Calculated properties

crystal	system	theory	remark	log10 of the binding constant at 25 °C
aqueous equilibrium [Cu(H2O)4]⁺ + S2O3²⁻ ⇌ [Cu(S2O3)(H2O)3]⁻ + H2O	ligand, in any protonation state: thiosulfate	ωB97M-V/C-PCM//B3LYP-D4 with no outer waters	the same calculation in ωB97M-V/SMD missed its lab check	14.7
reaction [Ni(HO2)2(H2O)4] + HO2⁻ ⇌ [Ni(HO2)3(H2O)3]⁻ + H2O in aqueous solution	ligand, in any protonation state: peroxide	ωB97M-V/C-PCM//B3LYP-D4 with no outer waters	the same calculation in ωB97M-V/SMD missed its lab check	11.6
stepwise complex formation equilibrium [BiF3(H2O)2] + F⁻ ⇌ [BiF4(H2O)]⁻ + H2O in aqueous medium	-	ωB97M-V/C-PCM//B3LYP-D4 with no outer waters	the same calculation in ωB97M-V/SMD missed its lab check	14.2
aqueous complexation equilibrium Cu(NH3)(H2O)2⁺ + NH3 = Cu(NH3)2⁺ + 2 H2O	-	r2SCAN-D4/SMD//B3LYP-D4 with 12 explicit outer waters	the same calculation in ωB97M-V/SMD missed its lab check; the method's mean absolute error on like measurements is 1.9 log units	6.0